{"formula": "YScAsTe", "sg": "R3m", "case": "(11-20) surface plane, film thickness 10.0 Å", "xc": "LDA", "work function [eV]": 3.76}
{"formula": "Mg4HfAg5", "sg": "P4/mmm", "case": "(101) surface, 12.5 Å film", "xc": "r2SCAN+SOC", "work function [eV]": 3.85}
{"formula": "ScCoFeGe2", "sg": "I-4m2", "case": "(100) surface plane, film thickness 3.9 Å", "xc": "HSE", "remark": "doubtful", "work function [eV]": 4.28}
{"formula": "V3C", "case": "(100) film, about 8 Å thick, with Nb for the outermost V", "xc": "HSE", "work function [eV]": 4.55}